clean W(110), HfCl4 adsorbed on a full inhibitor layer of tris(dimethylamino)(methyl)silane (bound by SiMe(NMe2)3 → SiC5H15N2* + C2H6N*; 1.3 per nm²), in-plane cell area 1.48 nm², pressure of the gas 10 Pa; transition-state theory on rev-vdW-DF2//r2SCAN+rVV10 (remark: not checked against measurements; with estimated vibrations); log10(equilibrium coverage) of the molecularly adsorbed species at 250 °C, as a fraction of sites and with reactions neglected -9.6